First-principles data

DFT-r2SCAN run on AuPt₉Fe₂ [P4/mmm, tetragonal] finished: total magnetic moment per atom = 0.8 μB/atom
DFT-r2SCAN run on ZrSnS2 [R-3m] finished: ρλ along the worst axis = 24.2 ×10⁻¹⁶ Ω m²
DFT-r2SCAN run on TaCaNa₅P₄ [Cc, monoclinic] finished: density-of-states mass of conduction electrons = 0.83 m_e, electron effective density of states (Nc) at 300 K = 1.9e+19 cm^-3, energy separation to the next conduction band = 0.48 eV, m_h* = 3.9 m_e, hole DOS effective mass = 8.6 m_e, N_V (300 K) = 6.3e+20 cm^-3
r2SCAN+U run on MoCrAcO₆ [P312, trigonal] finished: site-resolved magnetic moment (Cr) = 2.40 Bohr magnetons, site-resolved magnetic moment (Mo) = 0.10 Bohr magnetons